{"compound": "an extra Mn atom in hydrogenated amorphous silicon nitride (SiN:H) with 20% H", "system": "charge +3, mean over cells' lowest sites", "method": "DFT (r2SCAN)", "remark": "this method missed its lab check; the glass is a bond-switching model; the guest binds to a flaw of the glass in some cells", "distance from Mn to its nearest atom [Å]": 1.86}